- ZrYP2 [R-3m]: r2SCAN absorption of a small sphere in water (400 to 700 nm) 13 μm²/μm³, absorption of a small sphere in water (700 to 1350 nm) 14 μm²/μm³
- Sn4Mg3Ca2 [Cmce]: r2SCAN absorption of a small sphere in water (400 to 700 nm) 18 μm²/μm³, absorption of a small sphere in water (700 to 1350 nm) 5.5 μm²/μm³
- La2Ni3RuGe4 [P-4m2]: r2SCAN absorption of a small sphere in water (400 to 700 nm) 18 μm²/μm³, absorption of a small sphere in water (700 to 1350 nm) 6.1 μm²/μm³
- AlRu2La2 [Immm]: r2SCAN absorption of a small sphere in water (400 to 700 nm) 11 μm²/μm³, absorption of a small sphere in water (700 to 1350 nm) 5.1 μm²/μm³
- NbZrB3 [Cmcm]: r2SCAN absorption of a small sphere in water (400 to 700 nm) 13 μm²/μm³, absorption of a small sphere in water (700 to 1350 nm) 5.0 μm²/μm³
- Rh5InGa4 [P4/mmm]: r2SCAN absorption of a small sphere in water (400 to 700 nm) 16 μm²/μm³, absorption of a small sphere in water (700 to 1350 nm) 6.5 μm²/μm³